Calculated properties

At the r2SCAN level, orthorhombic Nb₆Mo₅Si (niobium molybdenum silicide) in No. 71 shows a permittivity at 633 nm (ε1) of -0.60 and a permittivity at 633 nm (ε2) of 33.
According to r2SCAN, orthorhombic Zr₂N₂Se in No. 71 has a formation energy of -1.8 eV/atom.